r²SCAN+rVV10 on rescaled rev-vdW-DF2 geometries run on Si/Ti-terminated TiSi(210) with one outermost Si atom replaced by Pt, axis convention b < c < a (remark: the same calculation in rev-vdW-DF2 missed its lab check on pure metals) finished: substitutional energy of Pt at the Si site (μ_Pt and μ_Si from the pure solids) = 0.69 eV, E_segr from a like site at 5.0 Å depth to this site (negative if exothermic) = 0.27 eV
RPBE on rescaled rev-vdW-DF2 geometries run on Sn in place of one Si atom 5.1 Å below the Si-terminated C49-TiSi2(021) surface, axes a < c < b (remark: the same calculation in rev-vdW-DF2 missed its lab check on pure metals; the real surface would probably be partly covered by its own adatoms) finished: impurity formation energy E_form for Sn in place of Si, relative to the elemental solids α-Sn and Si = 1.36 eV
r2SCAN meta-GGA run on Ga atom occupying an Ta site in amorphous Ta50C25N25, site-averaged (remark: not checked against measurements; a learned potential made the glass) finished: E_sub with μ_Ga and μ_Ta set to the bulk elements = 2.20 eV
rev-vdW-DF2 run on Rh in place of one Si atom in the top plane of the Si/Ti-terminated Ti5Si3(0001) surface (remark: this method missed its lab check on pure metals) finished: substitutional energy of Rh at the Si site (μ_Rh and μ_Si from the pure solids) = 0.64 eV, E_segr from a like site at 5.1 Å depth to this site (negative if exothermic) = -0.47 eV